| Crystal | Symmetry | Case | Functional | Remark | Result |
|---|---|---|---|---|---|
| Ba₃Bi₂FeO₉ | P-3m1, trigonal | - | r2SCAN+U | - | magnetic moment 0.00 μB/atom |
| FeSbO₂F₂ | C2/c, monoclinic | - | r2SCAN+U | - | rms displacement along one axis at 0 K (Fe) 0.039 Å; rms displacement along one axis at 0 K (Sb) 0.035 Å; rms displacement along one axis at 0 K (O) 0.057 Å; rms displacement along one axis at 0 K (F) 0.063 Å |
| SrSi6N8 | Imm2 | - | r2SCAN meta-GGA | signs depend on the cell's orientation | piezoelectric strain coefficient (d15) -4.6 pC/N; piezoelectric strain coefficient (d24) 3.5 pC/N; piezoelectric strain coefficient (d31) -4.0 pC/N; piezoelectric strain coefficient (d32) 2.3 pC/N; piezoelectric strain coefficient (d33) -2.7 pC/N |
| calcium heptafluorotantalate (CaTaF₇) | P2₁/m, monoclinic | T/K = 300 | r2SCAN meta-GGA | - | median free path (heat carriers) 2.8 nm; median speed (heat carriers) 2.0 km/s; median lifetime (heat carriers) 1.4 ps |
| Rb₂LiGaF₆ | R-3m, rhombohedral | - | HSE06 hybrid DFT | - | electronic permittivity 2.10; refractive index 1.45; birefringence 0.001; reflectance below the gap 0.034; electronic polarisability 8.96 Å³ per formula unit |
| CuAs3O8 | C2/m | - | r2SCAN meta-GGA | has imaginary modes; without LO-TO splitting | highest zone-center phonon 940 cm-1 |
| CuVO₃F | P-1, triclinic | - | r2SCAN meta-GGA | - | energy above hull 0.0 meV/atom; cohesive energy 5.05 eV/atom; density 4.61 g/cm³ |
| LaPt | Cmcm, orthorhombic | - | r2SCAN meta-GGA | - | resistivity at 300 K (a) 19 μΩ cm; resistivity at 300 K (b) 25 μΩ cm; resistivity at 300 K (c) 14 μΩ cm |
| Ti₃Ni₄Bi₂Sb₂ | I-42m, tetragonal | - | r2SCAN meta-GGA | - | static dielectric constant 26.8 |
| diindium triselenide (In₂Se₃) | Imm2, orthorhombic | holes | HSE06 + SOC | - | Seebeck coefficient at 300 K (doping 1e+18 per cm³) 575 μV/K; Seebeck coefficient at 300 K (doping 1e+19 per cm³) 376 μV/K; Seebeck coefficient at 300 K (doping 1e+20 per cm³) 181 μV/K; Seebeck coefficient at 300 K (doping 1e+21 per cm³) 35 μV/K |
| zincblende GeSi | - | - | r2SCAN meta-GGA | - | powder d 4.85 pm/V; largest d with pump and harmonic polarised alike 6.62 pm/V; refractive index 3.597; Miller ratio 0.003 pm/V |
| Se₂S | P1, triclinic | holes | HSE06 + SOC | - | Seebeck coefficient at 600 K (doping 1e+18 per cm³) 720 μV/K; Seebeck coefficient at 600 K (doping 1e+19 per cm³) 522 μV/K; Seebeck coefficient at 600 K (doping 1e+20 per cm³) 326 μV/K; Seebeck coefficient at 600 K (doping 1e+21 per cm³) 147 μV/K |
| Y₃GaO₆ | Cmc2₁, orthorhombic | electrons | HSE06 + SOC | - | Seebeck coefficient at 300 K (doping 1e+18 per cm³) -395 μV/K; Seebeck coefficient at 300 K (doping 1e+19 per cm³) -205 μV/K; Seebeck coefficient at 300 K (doping 1e+20 per cm³) -65 μV/K |
| lithium orthoniobate (Li₃NbO₄) | P2/c, monoclinic | holes | r2SCAN + SOC | - | Seebeck coefficient at 900 K (doping 1e+18 per cm³) 865 μV/K; Seebeck coefficient at 900 K (doping 1e+19 per cm³) 667 μV/K; Seebeck coefficient at 900 K (doping 1e+20 per cm³) 469 μV/K; Seebeck coefficient at 900 K (doping 1e+21 per cm³) 274 μV/K |
| Ba₂ZnGa₄Al₃ | P-4m2, tetragonal | - | r2SCAN meta-GGA | - | root mean square Fermi speed 0.69 ×10⁶ m/s; coupling weighted logarithmic mean phonon energy 14 meV; coupling weighted root mean square phonon energy 18 meV; lambda times mean square phonon energy 120 meV²; phonon energy below which half of lambda lies 14 meV; highest phonon energy 35 meV |
| WO3 | Cmcm | holes | r2SCAN + SOC | - | highest power factor over relaxation time (300 K) 31 ×10¹⁰ W/(m K² s); highest power factor over relaxation time (600 K) 61 ×10¹⁰ W/(m K² s); highest power factor over relaxation time (900 K) 86 ×10¹⁰ W/(m K² s) |